Simulation summary

Compound; Symmetry; Case; Method; Surface energy σ [J m-2]
orthorhombic In2Ag5(010) slab; #66; -; r²SCAN; 0.82
tetragonal bismuth oxytelluride(112) slab; #139; -; r²SCAN+rVV10; 0.60
trigonal Ta2HfTe6(0001) slab; #162; -; r²SCAN+D4; 0.15
tetragonal Pd5Mg4Na(001) slab; #123; -; r²SCAN; 0.61
L21 AlNi2Sc(221) slab; -; spin-paired calculation; r²SCAN; 1.87
ZrCl; R-3m; (0001) surface; r²SCAN+D4; 0.09
orthorhombic PdTe4(010) slab; #53; -; r²SCAN+rVV10; 0.23
MgCd2Te3; Cc; (13-3) surface; r²SCAN+rVV10; 0.41